DFT results

At the HISS level, monoclinic LaY₃O₆ (Cm, No. 8) shows a mixing energy relative to La₂O₃ and Y₂O₃ in the P-3m1 structure of 21.16 meV per atom.